{"compound": "chalcopyrite BeSiP2", "method": "r²SCAN", "ε_static (point-charge screening)": 9.8}
{"compound": "Mg5SeS4", "space_group": "I4/mmm", "method": "r²SCAN", "ε_static (point-charge screening)": 15.8}
{"compound": "ordered PbSe0.25S0.75", "space_group": "R-3m", "method": "r2SCAN+rVV10", "ε_static (point-charge screening)": 205.6}
{"compound": "ZnIn2GeP4", "space_group": "I-42m", "method": "r²SCAN", "ε_static (point-charge screening)": 12.7}